Relaxed structures from a DFT study of these cases:
- HfCl4 adsorbed on a full inhibitor layer of 1,2-ethanedithiol (bound by ethanedithiol + OH* → C2H5S2* + H2O; 3.3 per nm²) on amorphous HfO2 with 6.7 OH per nm²
- the reaction [C2H5S2]* + HfCl4 → Cl* + [C2H5S2]HfCl3 at a full inhibitor layer of 1,2-ethanedithiol (bound by ethanedithiol + OH* → C2H5S2* + H2O; 3.3 per nm²) on amorphous HfO2 with 6.7 OH per nm²
- the reaction HfCl4 → HfCl3* + Cl* at a full inhibitor layer of 1,2-ethanedithiol (bound by ethanedithiol + OH* → C2H5S2* + H2O; 3.3 per nm²) on amorphous HfO2 with 6.7 OH per nm²
- the reaction O-H* + HfCl4 → O-HfCl3* + HCl at a full inhibitor layer of 1,2-ethanedithiol (bound by ethanedithiol + OH* → C2H5S2* + H2O; 3.3 per nm²) on amorphous HfO2 with 6.7 OH per nm²
- HfCl4 adsorbed on a full inhibitor layer of 1,2-ethanedithiol (bound by ethanedithiol + OH* → C2H5S2* + H2O; 3.3 per nm²), less one molecule per cell, on amorphous HfO2 with 6.7 OH per nm²
- the reaction HfCl4 → HfCl3* + Cl* at a full inhibitor layer of 1,2-ethanedithiol (bound by ethanedithiol + OH* → C2H5S2* + H2O; 3.3 per nm²), less one molecule per cell, on amorphous HfO2 with 6.7 OH per nm²
- the reaction O-H* + HfCl4 → O-HfCl3* + HCl at a full inhibitor layer of 1,2-ethanedithiol (bound by ethanedithiol + OH* → C2H5S2* + H2O; 3.3 per nm²), less one molecule per cell, on amorphous HfO2 with 6.7 OH per nm²
- the reaction [C2H4S2]H* + HfCl4 → [C2H4S2]HfCl3* + HCl at a full inhibitor layer of 1,2-ethanedithiol (bound by ethanedithiol + OH* → C2H5S2* + H2O; 3.3 per nm²), less one molecule per cell, on amorphous HfO2 with 6.7 OH per nm²

They can include metastable forms and reference structures, such as a clean host or a free molecule. Learned potentials proposed many of the starting structures, and made any amorphous part.

A slab (C8Cl3H29Hf29O59S8), relaxed in r2SCAN+rVV10 with the first 49 atoms held:
136
Lattice="11.0452 0 0 -0.3012 10.8186 0 0 0 30" pbc="T T F"
H 3.936 6.808 6
O 4.147 7.473 6.655
H 0.503 1.544 7.021
H 2.618 3.776 7.005
O 1.034 0.885 7.479
O 1.971 3.436 7.627
H 6.892 8.544 7.691
O 1.544 9.102 7.87
O 9.528 8.735 8.066
Hf 3.057 7.979 8.209
H 4.377 10.627 8.22
O 2.018 6.307 8.3
O 4.565 9.685 8.312
O 6.901 8.257 8.61
Hf -0.088 9.996 8.559
O 10.165 4.413 8.75
Hf 2.333 1.742 8.914
O 4.261 1.958 8.916
Hf 1.026 4.792 8.981
H 6.879 6.044 8.958
O 9.872 0.572 9.287
O 6.962 5.309 9.578
O 7.571 2.533 9.751
Hf 8.725 8.243 9.782
O 1.72 0.124 9.932
Hf 5.617 9.168 10.042
O 1.548 3.061 10.13
Hf 8.717 4.309 10.109
O 3.958 7.954 10.117
Hf 5.618 2.347 10.356
O 9.403 6.454 10.389
O 10.53 9.066 10.431
O 5.564 0.263 10.567
Hf 8.797 1.012 10.78
O 7.66 9.826 10.836
O 0.983 5.385 10.872
O 5.046 4.194 10.951
O 6.887 7.56 10.973
O 9.74 2.813 11.216
Hf 6.206 5.764 11.69
O 1.466 8.172 11.661
Hf 0.733 10.249 11.7
Hf -0.152 6.857 11.828
Hf 0.517 3.438 11.92
O 7.726 4.499 11.956
O 4.279 2.079 12.061
O 6.846 1.814 12.203
Hf 3.387 7.977 12.179
O 5.192 9.052 12.168
O 9.977 0.191 12.255
O 1.015 1.498 12.343
O 4.178 6.122 12.359
O 10.293 5.035 12.585
O 2.814 10.174 12.557
Hf 5.141 0.285 12.69
Hf 3.989 3.943 12.766
O 9.415 8.108 12.775
Hf 7.372 8.708 12.78
O 2.063 4.088 13.143
O 6.78 6.878 13.455
Hf 7.491 3.087 13.61
O 5.787 4.414 13.644
O 6.665 10.454 13.594
O 0.45 9.925 13.717
O 0.427 6.831 13.896
Hf 10.792 1.069 13.984
O -0.027 3.153 14.188
O 8.868 1.781 14.281
O 3.001 8.115 14.267
H 5.675 4.953 14.475
O 4.362 0.208 14.602
O 3.894 2.888 14.643
O 8.281 4.763 14.623
Hf 10.271 5.127 14.569
Hf 10.141 8.599 14.721
Hf 2.227 10.084 14.767
O 7.96 8.688 14.866
O 1.588 1.254 15.034
O 6.484 1.896 15.031
Hf 1.906 3.354 15.094
Hf 7.909 0.213 15.264
O 3.252 5.29 15.26
Hf 7.527 6.587 15.336
O 9.607 10.523 15.342
Hf 1.889 6.831 15.381
O 9.574 6.805 15.587
O 0.809 4.992 15.823
O 0.912 8.624 15.818
Hf 4.717 1.685 16.008
O 5.832 5.757 15.98
S 5.759 10.052 16.785
Hf 4.367 4.916 16.917
O 2.94 3.18 16.961
H 7.15 8.434 17.244
H 1.085 1.222 17.314
O 5.509 3.16 17.315
S 2.848 10.738 17.329
O 7.517 7.534 17.364
Cl 8.464 4.653 17.505
H 0.046 5.859 17.732
H 0.549 10.339 17.695
S 8.332 1.343 17.812
S 2.864 6.92 17.805
H 8.404 7.606 17.785
C 1.474 0.393 17.904
H 2.624 2.893 17.86
H 8.414 9.916 18.477
C 6.254 10.118 18.541
C 0.241 6.245 18.73
Hf 6.899 3.292 18.836
S 10.525 7.909 18.783
C 7.656 10.651 18.769
H 6.178 9.109 18.949
C 1.722 6.182 19.06
H 5.512 10.722 19.051
H 1.998 5.133 19.187
C 1.407 0.709 19.383
S 5.065 5.019 19.433
H 10.727 5.614 19.423
H 6.765 6.688 19.613
H 5.139 7.402 19.556
H 0.36 0.825 19.674
H 8.095 0.049 19.83
H 3.467 1.869 19.93
S 2.186 2.291 19.858
C 5.751 6.617 20.003
H 1.946 6.696 19.995
H 1.542 10.735 19.992
H 10.127 7.865 20.067
Cl 5.851 1.806 20.411
Cl 8.224 4.164 20.689
C 5.746 6.698 21.516
H 4.731 6.782 21.905
H 7.863 7.672 21.931
H 6.21 5.818 21.959
S 6.632 8.187 22.083

A slab (C8Cl4H30Hf29O59S8), relaxed in r2SCAN+rVV10 with the first 49 atoms held:
138
Lattice="11.0452 0 0 -0.3012 10.8186 0 0 0 30" pbc="T T F"
H 3.936 6.808 6
O 4.147 7.473 6.655
H 0.503 1.544 7.021
H 2.618 3.776 7.005
O 1.034 0.885 7.479
O 1.971 3.436 7.627
H 6.892 8.544 7.691
O 1.544 9.102 7.87
O 9.528 8.735 8.066
Hf 3.057 7.979 8.209
H 4.377 10.627 8.22
O 2.018 6.307 8.3
O 4.565 9.685 8.312
O 6.901 8.257 8.61
Hf -0.088 9.996 8.559
O 10.165 4.413 8.75
Hf 2.333 1.742 8.914
O 4.261 1.958 8.916
Hf 1.026 4.792 8.981
H 6.879 6.044 8.958
O 9.872 0.572 9.287
O 6.962 5.309 9.578
O 7.571 2.533 9.751
Hf 8.725 8.243 9.782
O 1.72 0.124 9.932
Hf 5.617 9.168 10.042
O 1.548 3.061 10.13
Hf 8.717 4.309 10.109
O 3.958 7.954 10.117
Hf 5.618 2.347 10.356
O 9.403 6.454 10.389
O 10.53 9.066 10.431
O 5.564 0.263 10.567
Hf 8.797 1.012 10.78
O 7.66 9.826 10.836
O 0.983 5.385 10.872
O 5.046 4.194 10.951
O 6.887 7.56 10.973
O 9.74 2.813 11.216
Hf 6.206 5.764 11.69
O 1.466 8.172 11.661
Hf 0.733 10.249 11.7
Hf -0.152 6.857 11.828
Hf 0.517 3.438 11.92
O 7.726 4.499 11.956
O 4.279 2.079 12.061
O 6.846 1.814 12.203
Hf 3.387 7.977 12.179
O 5.192 9.052 12.168
O 10.033 0.17 12.213
O 1.044 1.502 12.349
O 4.191 6.128 12.351
O 10.291 5.05 12.596
O 2.831 10.193 12.579
Hf 5.151 0.294 12.701
Hf 3.982 3.949 12.752
O 9.403 8.098 12.812
Hf 7.371 8.722 12.782
O 2.057 4.115 13.136
O 6.776 6.868 13.442
Hf 7.498 3.104 13.575
O 5.782 4.408 13.636
O 6.681 10.457 13.587
O 0.46 9.894 13.729
Hf 10.821 1.061 13.974
O 0.402 6.856 13.965
O 8.877 1.752 14.089
O -0.025 3.145 14.155
O 2.91 8.089 14.21
H 5.718 4.86 14.526
O 3.849 2.831 14.552
Hf 10.294 5.137 14.582
O 4.434 0.107 14.664
O 8.31 4.727 14.722
Hf 10.148 8.571 14.755
Hf 2.247 10.026 14.763
O 6.444 1.919 14.945
O 7.923 8.679 14.909
O 1.593 1.238 15.053
Hf 1.906 3.322 15.071
Hf 7.953 0.31 15.226
O 3.306 5.26 15.285
Hf 7.496 6.591 15.286
O 9.612 10.516 15.314
Hf 1.914 6.829 15.523
O 9.518 6.792 15.681
O 0.842 4.958 15.767
Hf 4.67 1.692 15.944
O 0.934 8.616 15.889
O 6.045 5.518 16.039
Cl 4.311 7.667 16.81
O 3.041 3.143 16.919
Hf 4.348 5.063 16.943
S 8.83 2.23 17.037
H 6.461 3.288 17.068
O 5.492 3.218 17.177
S 6.28 10.582 17.318
S 2.903 10.711 17.3
H 1.187 1.253 17.438
H 6.761 8.428 17.413
O 7.352 7.616 17.513
H 8.251 8.003 17.559
H 2.748 2.884 17.823
H 0.617 10.37 17.812
C 1.589 0.4 17.988
S 2.01 5.949 18.06
H 9.467 0.237 18.223
C 8.811 1.085 18.443
H 8.446 3.982 18.413
C 7.406 0.598 18.736
H 1.68 8.166 18.898
H 6.76 1.431 19.01
C 2.274 7.318 19.245
H 3.319 7.621 19.247
H 9.216 1.58 19.334
H 5.827 3.117 19.279
C 1.662 0.681 19.477
S 5.39 5.434 19.55
Cl 9.427 8.173 19.459
H 3.906 1.419 19.595
S 8.62 4.662 19.625
H 7.102 10.699 19.557
H 0.679 0.985 19.844
S 2.769 2.07 19.907
Hf 7.322 7.056 19.897
H 1.676 10.625 20.047
C 5.972 3.79 20.119
Cl 5.695 8.71 20.145
C 7.404 3.738 20.623
H 0.772 6.605 20.627
C 1.829 6.88 20.626
H 7.74 2.701 20.68
H 5.305 3.488 20.931
H 2.402 6.017 20.968
H 7.495 4.178 21.615
S 1.967 8.226 21.848
H 3.306 8.337 21.796
Cl 7.746 6.742 22.161

A slab (C8Cl4H30Hf29O59S8), relaxed in r2SCAN+rVV10 with the first 49 atoms held:
138
Lattice="11.0452 0 0 -0.3012 10.8186 0 0 0 30" pbc="T T F"
H 3.936 6.808 6
O 4.147 7.473 6.655
H 0.503 1.544 7.021
H 2.618 3.776 7.005
O 1.034 0.885 7.479
O 1.971 3.436 7.627
H 6.892 8.544 7.691
O 1.544 9.102 7.87
O 9.528 8.735 8.066
Hf 3.057 7.979 8.209
H 4.377 10.627 8.22
O 2.018 6.307 8.3
O 4.565 9.685 8.312
O 6.901 8.257 8.61
Hf -0.088 9.996 8.559
O 10.165 4.413 8.75
Hf 2.333 1.742 8.914
O 4.261 1.958 8.916
Hf 1.026 4.792 8.981
H 6.879 6.044 8.958
O 9.872 0.572 9.287
O 6.962 5.309 9.578
O 7.571 2.533 9.751
Hf 8.725 8.243 9.782
O 1.72 0.124 9.932
Hf 5.617 9.168 10.042
O 1.548 3.061 10.13
Hf 8.717 4.309 10.109
O 3.958 7.954 10.117
Hf 5.618 2.347 10.356
O 9.403 6.454 10.389
O 10.53 9.066 10.431
O 5.564 0.263 10.567
Hf 8.797 1.012 10.78
O 7.66 9.826 10.836
O 0.983 5.385 10.872
O 5.046 4.194 10.951
O 6.887 7.56 10.973
O 9.74 2.813 11.216
Hf 6.206 5.764 11.69
O 1.466 8.172 11.661
Hf 0.733 10.249 11.7
Hf -0.152 6.857 11.828
Hf 0.517 3.438 11.92
O 7.726 4.499 11.956
O 4.279 2.079 12.061
O 6.846 1.814 12.203
Hf 3.387 7.977 12.179
O 5.192 9.052 12.168
O 10.038 0.168 12.208
O 1.048 1.5 12.346
O 4.193 6.129 12.35
O 10.286 5.048 12.592
O 2.831 10.189 12.586
Hf 5.161 0.295 12.701
Hf 3.982 3.949 12.75
O 9.407 8.101 12.819
Hf 7.378 8.721 12.784
O 2.058 4.117 13.137
O 6.791 6.866 13.442
Hf 7.497 3.112 13.571
O 5.78 4.416 13.635
O 6.685 10.455 13.591
O 0.459 9.891 13.73
Hf 10.821 1.058 13.968
O 0.406 6.845 13.963
O 8.878 1.757 14.066
O -0.022 3.14 14.143
O 2.909 8.08 14.217
H 5.711 4.883 14.517
O 3.851 2.84 14.554
Hf 10.286 5.123 14.579
O 4.437 0.111 14.665
O 8.302 4.718 14.734
Hf 10.144 8.575 14.773
Hf 2.248 10.024 14.759
O 6.446 1.926 14.937
O 7.922 8.675 14.916
O 1.593 1.237 15.053
Hf 1.903 3.316 15.068
Hf 7.958 0.332 15.225
O 3.299 5.277 15.294
Hf 7.514 6.601 15.29
O 9.609 10.522 15.306
Hf 1.883 6.818 15.511
O 9.529 6.779 15.661
O 0.832 4.943 15.766
Hf 4.677 1.696 15.941
O 0.935 8.615 15.891
O 6.007 5.572 16.025
O 3.051 3.139 16.917
Hf 4.334 5.047 16.949
Cl 4.232 7.711 16.875
S 8.875 2.275 16.981
H 6.47 3.313 17.045
O 5.504 3.234 17.162
H 6.041 7.57 17.324
H 7.181 8.608 17.347
S 2.912 10.723 17.293
S 6.331 10.651 17.345
O 7.046 7.62 17.439
H 1.21 1.278 17.453
H 2.772 2.878 17.826
H 0.631 10.4 17.836
C 1.612 0.424 18.001
S 2.004 5.919 18.071
H 9.518 0.319 18.222
H 8.513 4.067 18.298
C 8.867 1.174 18.421
C 7.465 0.697 18.737
H 1.826 8.182 18.846
H 6.82 1.535 18.996
Cl 9.409 8.353 19.018
H 9.278 1.698 19.292
H 5.929 3.21 19.262
C 2.272 7.28 19.267
H 3.337 7.463 19.399
C 1.707 0.708 19.488
S 8.719 4.783 19.482
S 5.479 5.531 19.492
H 3.968 1.402 19.594
H 7.163 10.813 19.571
Hf 7.451 7.189 19.723
H 0.734 1.032 19.863
S 2.844 2.075 19.908
C 6.092 3.907 20.077
H 1.707 10.646 20.056
Cl 5.784 8.776 20.18
C 7.539 3.883 20.541
H 0.552 6.772 20.477
H 7.885 2.852 20.62
C 1.627 6.922 20.59
H 5.455 3.617 20.915
H 2.053 6.005 21
H 7.654 4.354 21.515
S 1.792 8.27 21.805
H 3.136 8.275 21.838
Cl 8.104 6.91 21.952

A slab (C8H30Hf28O59S8), relaxed in r2SCAN+rVV10 with the first 49 atoms held:
133
Lattice="11.0452 0 0 -0.3012 10.8186 0 0 0 30" pbc="T T F"
H 3.936 6.808 6
O 4.147 7.473 6.655
H 0.503 1.544 7.021
H 2.618 3.776 7.005
O 1.034 0.885 7.479
O 1.971 3.436 7.627
H 6.892 8.544 7.691
O 1.544 9.102 7.87
O 9.528 8.735 8.066
Hf 3.057 7.979 8.209
H 4.377 10.627 8.22
O 2.018 6.307 8.3
O 4.565 9.685 8.312
O 6.901 8.257 8.61
Hf -0.088 9.996 8.559
O 10.165 4.413 8.75
Hf 2.333 1.742 8.914
O 4.261 1.958 8.916
Hf 1.026 4.792 8.981
H 6.879 6.044 8.958
O 9.872 0.572 9.287
O 6.962 5.309 9.578
O 7.571 2.533 9.751
Hf 8.725 8.243 9.782
O 1.72 0.124 9.932
Hf 5.617 9.168 10.042
O 1.548 3.061 10.13
Hf 8.717 4.309 10.109
O 3.958 7.954 10.117
Hf 5.618 2.347 10.356
O 9.403 6.454 10.389
O 10.53 9.066 10.431
O 5.564 0.263 10.567
Hf 8.797 1.012 10.78
O 7.66 9.826 10.836
O 0.983 5.385 10.872
O 5.046 4.194 10.951
O 6.887 7.56 10.973
O 9.74 2.813 11.216
Hf 6.206 5.764 11.69
O 1.466 8.172 11.661
Hf 0.733 10.249 11.7
Hf -0.152 6.857 11.828
Hf 0.517 3.438 11.92
O 7.726 4.499 11.956
O 4.279 2.079 12.061
O 6.846 1.814 12.203
Hf 3.387 7.977 12.179
O 5.192 9.052 12.168
O 10.01 0.189 12.232
O 1.038 1.505 12.343
O 4.18 6.13 12.355
O 10.27 5.037 12.578
O 2.814 10.169 12.575
Hf 5.175 0.297 12.693
Hf 3.981 3.945 12.747
O 9.4 8.119 12.785
Hf 7.367 8.713 12.785
O 2.051 4.133 13.152
O 6.807 6.871 13.475
Hf 7.474 3.102 13.607
O 5.777 4.421 13.606
O 6.672 10.457 13.582
O 0.45 9.908 13.712
O 0.401 6.838 13.902
Hf 10.809 1.071 13.974
O 8.866 1.769 14.2
O -0.029 3.147 14.163
O 2.978 8.082 14.271
H 5.704 4.919 14.495
O 4.394 0.109 14.629
O 3.86 2.891 14.583
Hf 10.236 5.118 14.561
Hf 10.124 8.597 14.725
Hf 2.22 10.039 14.749
O 8.278 4.69 14.798
O 6.414 1.903 14.936
O 7.919 8.723 14.909
O 1.604 1.252 15.037
Hf 1.895 3.372 15.089
Hf 7.948 0.259 15.254
O 9.625 10.519 15.308
O 3.21 5.269 15.381
Hf 7.488 6.637 15.382
Hf 1.845 6.815 15.406
O 9.523 6.812 15.563
O 0.755 4.968 15.807
O 0.906 8.616 15.838
Hf 4.644 1.647 15.929
O 5.862 5.566 15.88
O 3.045 3.077 16.936
Hf 4.432 4.862 16.968
S 5.933 10.486 17.124
H 6.52 3.026 17.211
O 6.943 7.656 17.24
H 6.534 8.562 17.21
H 1.082 1.176 17.319
S 8.645 1.833 17.299
O 5.539 3.065 17.251
S 2.83 10.68 17.316
H 0.512 10.304 17.708
H 2.729 2.799 17.831
S 2.575 6.461 17.847
C 1.465 0.342 17.907
H 8.892 4.102 17.871
H 6.445 7.101 17.9
S 8.833 5.435 18.139
H 8.612 10.627 18.585
C 6.827 0.321 18.729
C 8.294 0.706 18.684
H 2.069 8.537 18.863
H 6.208 1.188 18.966
S 5.363 5.714 19.203
C 2.689 7.699 19.176
H 3.719 8.047 19.25
H 6.699 3.688 19.277
C 1.44 0.663 19.39
H 6.337 10.363 19.476
H 8.566 1.196 19.624
H 0.423 0.938 19.68
H 3.644 1.504 19.703
C 6.703 4.631 19.823
C 8.084 5.258 19.789
S 2.452 2.108 19.867
H 1.453 10.639 20.006
H 8.06 6.267 20.206
H 8.773 4.668 20.398
H 1.167 6.795 20.406
C 2.21 7.106 20.484
H 2.805 6.237 20.764
H 6.446 4.413 20.864
S 2.253 8.335 21.829
H 3.59 8.443 21.892

A slab (C8H30Hf28O59S8), relaxed in r2SCAN+rVV10 with the first 49 atoms held:
133
Lattice="11.0452 0 0 -0.3012 10.8186 0 0 0 30" pbc="T T F"
H 3.936 6.808 6
O 4.147 7.473 6.655
H 0.503 1.544 7.021
H 2.618 3.776 7.005
O 1.034 0.885 7.479
O 1.971 3.436 7.627
H 6.892 8.544 7.691
O 1.544 9.102 7.87
O 9.528 8.735 8.066
Hf 3.057 7.979 8.209
H 4.377 10.627 8.22
O 2.018 6.307 8.3
O 4.565 9.685 8.312
O 6.901 8.257 8.61
Hf -0.088 9.996 8.559
O 10.165 4.413 8.75
Hf 2.333 1.742 8.914
O 4.261 1.958 8.916
Hf 1.026 4.792 8.981
H 6.879 6.044 8.958
O 9.872 0.572 9.287
O 6.962 5.309 9.578
O 7.571 2.533 9.751
Hf 8.725 8.243 9.782
O 1.72 0.124 9.932
Hf 5.617 9.168 10.042
O 1.548 3.061 10.13
Hf 8.717 4.309 10.109
O 3.958 7.954 10.117
Hf 5.618 2.347 10.356
O 9.403 6.454 10.389
O 10.53 9.066 10.431
O 5.564 0.263 10.567
Hf 8.797 1.012 10.78
O 7.66 9.826 10.836
O 0.983 5.385 10.872
O 5.046 4.194 10.951
O 6.887 7.56 10.973
O 9.74 2.813 11.216
Hf 6.206 5.764 11.69
O 1.466 8.172 11.661
Hf 0.733 10.249 11.7
Hf -0.152 6.857 11.828
Hf 0.517 3.438 11.92
O 7.726 4.499 11.956
O 4.279 2.079 12.061
O 6.846 1.814 12.203
Hf 3.387 7.977 12.179
O 5.192 9.052 12.168
O 10.008 0.186 12.232
O 1.029 1.506 12.348
O 4.178 6.127 12.349
O 10.28 5.035 12.597
O 2.812 10.17 12.572
Hf 5.17 0.296 12.699
Hf 3.984 3.945 12.759
O 9.406 8.107 12.796
Hf 7.373 8.726 12.776
O 2.051 4.115 13.147
O 6.787 6.881 13.451
Hf 7.483 3.096 13.602
O 5.784 4.417 13.617
O 6.678 10.456 13.584
O 0.449 9.905 13.714
O 0.406 6.828 13.915
Hf 10.808 1.066 13.98
O 8.874 1.772 14.189
O -0.02 3.151 14.196
O 3.005 8.087 14.267
H 5.711 4.918 14.494
O 4.397 0.094 14.629
O 3.861 2.851 14.582
Hf 10.266 5.119 14.585
Hf 10.142 8.584 14.74
O 8.291 4.711 14.783
Hf 2.217 10.043 14.763
O 6.419 1.891 14.926
O 7.926 8.7 14.904
O 1.604 1.242 15.044
Hf 1.91 3.353 15.087
Hf 7.951 0.265 15.265
O 3.265 5.253 15.282
Hf 7.502 6.641 15.322
O 9.626 10.51 15.311
Hf 1.911 6.796 15.387
O 9.531 6.795 15.627
O 0.803 4.986 15.844
O 0.914 8.602 15.823
Hf 4.662 1.63 15.937
O 5.903 5.584 15.906
O 3.031 3.123 16.939
Hf 4.435 4.875 16.938
S 5.974 10.385 17.109
O 5.532 3.069 17.239
H 1.11 1.203 17.333
S 8.584 1.881 17.281
H 6.517 2.99 17.257
O 7.124 7.507 17.321
H 6.779 8.438 17.303
S 2.852 10.687 17.323
H 2.74 2.825 17.843
H -0.089 6.807 17.773
S 2.88 6.873 17.801
H 0.546 10.335 17.757
C 1.501 0.376 17.926
H 6.531 6.992 17.934
H 8.105 4.651 18.309
H 1.51 4.924 18.315
H 8.678 10.635 18.478
C 8.326 0.682 18.63
C 6.879 0.235 18.706
C 1.63 5.917 18.758
C 0.267 6.583 18.781
H 6.23 1.073 18.971
S 5.303 5.631 19.219
H 10.603 5.885 19.227
C 1.497 0.714 19.403
C 7.993 4.862 19.376
H 6.44 10.264 19.45
H 8.216 5.917 19.547
H 8.607 1.157 19.574
H 6.366 3.47 19.582
H 0.479 0.961 19.714
H 3.686 1.623 19.693
S 0.179 8.16 19.677
H 2.041 5.804 19.763
S 2.476 2.191 19.851
C 6.602 4.498 19.859
H 1.547 10.697 20.007
S 9.283 3.838 20.173
H 6.555 4.575 20.946
H 0.272 7.64 20.912
H 9.182 4.408 21.388

A slab (C8Cl4H30Hf29O59S8), relaxed in r2SCAN+rVV10 with the first 49 atoms held:
138
Lattice="11.0452 0 0 -0.3012 10.8186 0 0 0 30" pbc="T T F"
H 3.936 6.808 6
O 4.147 7.473 6.655
H 0.503 1.544 7.021
H 2.618 3.776 7.005
O 1.034 0.885 7.479
O 1.971 3.436 7.627
H 6.892 8.544 7.691
O 1.544 9.102 7.87
O 9.528 8.735 8.066
Hf 3.057 7.979 8.209
H 4.377 10.627 8.22
O 2.018 6.307 8.3
O 4.565 9.685 8.312
O 6.901 8.257 8.61
Hf -0.088 9.996 8.559
O 10.165 4.413 8.75
Hf 2.333 1.742 8.914
O 4.261 1.958 8.916
Hf 1.026 4.792 8.981
H 6.879 6.044 8.958
O 9.872 0.572 9.287
O 6.962 5.309 9.578
O 7.571 2.533 9.751
Hf 8.725 8.243 9.782
O 1.72 0.124 9.932
Hf 5.617 9.168 10.042
O 1.548 3.061 10.13
Hf 8.717 4.309 10.109
O 3.958 7.954 10.117
Hf 5.618 2.347 10.356
O 9.403 6.454 10.389
O 10.53 9.066 10.431
O 5.564 0.263 10.567
Hf 8.797 1.012 10.78
O 7.66 9.826 10.836
O 0.983 5.385 10.872
O 5.046 4.194 10.951
O 6.887 7.56 10.973
O 9.74 2.813 11.216
Hf 6.206 5.764 11.69
O 1.466 8.172 11.661
Hf 0.733 10.249 11.7
Hf -0.152 6.857 11.828
Hf 0.517 3.438 11.92
O 7.726 4.499 11.956
O 4.279 2.079 12.061
O 6.846 1.814 12.203
Hf 3.387 7.977 12.179
O 5.192 9.052 12.168
O 10.021 0.173 12.219
O 1.039 1.499 12.34
O 4.185 6.13 12.35
O 10.275 5.046 12.581
O 2.824 10.177 12.583
Hf 5.172 0.297 12.701
Hf 3.985 3.946 12.747
O 9.408 8.099 12.806
Hf 7.371 8.725 12.785
O 2.057 4.115 13.14
O 6.781 6.88 13.454
Hf 7.487 3.108 13.587
O 5.781 4.422 13.615
O 6.678 10.46 13.596
O 0.451 9.894 13.723
O 0.421 6.833 13.945
Hf 10.807 1.061 13.968
O 8.872 1.766 14.128
O -0.03 3.145 14.14
O 2.925 8.074 14.252
H 5.719 4.896 14.505
O 4.414 0.113 14.649
O 3.865 2.874 14.576
Hf 10.253 5.118 14.562
O 8.283 4.713 14.762
Hf 10.13 8.583 14.752
Hf 2.232 10.032 14.753
O 6.431 1.923 14.936
O 7.927 8.692 14.903
O 1.589 1.252 15.033
Hf 1.896 3.332 15.064
Hf 7.956 0.307 15.26
O 3.232 5.286 15.325
Hf 7.496 6.63 15.324
O 9.615 10.517 15.309
Hf 1.847 6.823 15.491
O 9.528 6.784 15.625
O 0.779 4.94 15.786
Hf 4.681 1.67 15.944
O 5.935 5.547 15.947
O 0.904 8.612 15.88
O 3.05 3.105 16.916
Hf 4.364 4.943 16.925
S 8.731 2.077 17.145
H 6.491 3.156 17.222
Cl 3.971 7.585 17.203
S 6.123 10.536 17.239
O 5.508 3.159 17.256
O 7.215 7.568 17.329
H 6.884 8.504 17.322
S 2.851 10.718 17.265
H 1.161 1.292 17.406
H 2.854 2.784 17.83
H 0.566 10.428 17.829
C 1.56 0.445 17.967
H 10.853 4.846 18
H 6.661 7.088 17.978
S 1.932 5.925 18.175
H 9.23 0.032 18.331
C 8.599 0.905 18.532
H 1.024 3.737 18.617
C 7.164 0.47 18.746
C 0.633 4.753 18.705
H 6.541 1.324 19.02
H 7.712 3.994 19.262
S 5.25 5.736 19.274
H 8.972 1.373 19.448
C 1.672 0.75 19.45
H 6.777 10.538 19.536
H 3.991 1.258 19.675
H 0.721 1.134 19.828
S 2.904 2.03 19.864
H 5.425 3.452 20.043
H 1.633 10.684 20.026
C 0.155 5.028 20.112
Hf 3.183 7.17 20.149
H 10.651 5.97 20.161
Cl 4.366 9.224 20.157
C 7.392 4.313 20.259
C 5.879 4.394 20.352
H 10.549 4.228 20.473
H 7.85 5.279 20.471
Cl 1.116 8.318 20.572
H 2.141 4.101 21.114
S 1.496 5.272 21.311
S 8.061 3.053 21.391
H 5.555 4.635 21.364
Cl 4.057 6.658 22.303
H 7.775 3.699 22.534
